| compound | theory | W_sep [J/m^2] |
|---|---|---|
| cubic Cu3NbS4(110)/tetragonal MgF2(100) interface | r²SCAN+rVV10 | 0.32 |